Calculated properties

Fe (Fm-3m), at 7.5 GPa by WC (remark: doubtful) -> N(E) within ~0.2 eV of EF 1.567 states/eV per atom, mean magnitude of the group velocity on the Fermi surface 3.845 10⁵ m/s
NaMgLaAg (F-43m) by N12-SX -> N(E) within ~0.2 eV of EF 0.826 states/eV per atom, mean magnitude of the group velocity on the Fermi surface 4.252 10⁵ m/s
orthorhombic CsRb2LiF4 (cesium rubidium lithium fluoride) (Imm2) by PBE0 -> bulk modulus 27 GPa
rhombohedral LaPdAs2 (lanthanum palladium arsenide) (R-3m) by DFT-LDA (remark: doubtful: it includes the strain energy of another functional's geometry) -> ΔHf -0.85 eV/atom
tetragonal KNa4CuO2Se (P4/mmm), uniaxial strain ε = +3% along [001] by N12 -> calculated Eg 1.50 eV
tetragonal intermetallic Zr2Ag3 (P4/nmm), under biaxial strain of -1% in the (100) plane by DFT-LDA -> N(E) within ~0.2 eV of EF 0.626 states/eV per atom
tetragonal CuTaGe (copper tantalum germanide) (I4/mmm) by r²SCAN -> volume 14.6 Å3/atom
tetragonal Mg5InSi (magnesium indium silicide) (P4/mmm) by SevenNet-0 (machine-learned potential) -> volume 22.4 Å3/atom
tetragonal intermetallic HfPd6In (P4/mmm) by GGA-PBEsol -> ΔHf -0.71 eV/atom
trigonal intermetallic BaAlZn2Ga2 (P-3m1) by optB88-vdW (remark: doubtful) -> N(E) within ~0.2 eV of EF 0.467 states/eV per atom
monoclinic Y3Bi5O4 (yttrium bismuth oxide) (C2) by r²SCAN -> average distance from the Bi site to its 3 nearest neighbors 3.052 Å
rhombohedral ordered Mg0.6Hg0.4Te (R3m), under an applied pressure of 1 GPa by HSE -> calculated Eg 1.26 eV
hexagonal AgAuAl2O4 (silver gold aluminum oxide) (P-6m2), uniaxial strain ε = +2% along [0001] by r²SCAN (remark: without LO-TO splitting) -> highest phonon wavenumber at q = 0 (without LO–TO splitting) 785 cm⁻¹
L21-Ni2TiAl by DFT-LDA -> ΔHf -0.67 eV/atom
triclinic Na2LiInBr2Cl4 (P1), uniaxial strain ε = -1.6% along [100] by r²SCAN (remark: without LO-TO splitting) -> highest phonon wavenumber at q = 0 (without LO–TO splitting) 274 cm⁻¹
tetragonal Cs2CdO2 (cesium cadmium oxide) (I4/mmm), lattice fixed to that of Rb2CdO2 by r²SCAN -> average nearest-neighbor distance 2.314 Å, average distance from the Cs site to its 5 nearest neighbors 2.930 Å
RhNi3Al4 (Im-3m) by GGA-PBEsol -> ΔHf -0.74 eV/atom
cubic Na (Im-3m), -2.25% biaxial (111) strain at constant perpendicular cell length by HISS -> calculated Eg 0.00 eV; vs measured: unstrained Na (bcc, Im-3m): band gap = 0 eV (a metal, no gap)
monoclinic Rb2AcYSe4 (rubidium actinium yttrium selenide) (P2/m) by GGA-PBEsol (remark: doubtful) -> electron band mass 0.52 mₑ
rhombohedral intermetallic BaMgCu2 (R-3m) by BEEF-vdW -> ΔHf -0.11 eV/atom
cubic HfCo3B (hafnium cobalt boride) (Pm-3m) by r2SCAN+SOC (remark: doubtful: the average over energy may be far from the value at the Fermi level itself, and can even change the other way) -> N(E) within ~0.2 eV of EF 0.330 states/eV per atom
trigonal ordered Sn0.25Ge0.125Si0.625 (P3m1), under biaxial strain of +0.8% in the (0001) plane by HSE -> lowest zone-center optical phonon frequency (negative if imaginary) 50.48 cm⁻¹
Cs2MoOI5 (I4mm) by r²SCAN (remark: not the ground state) -> total magnetic moment per atom 0.11 μB/atom
Ta4Pd (I4/mmm) by EAM (force field) -> volume 17.9 Å3/atom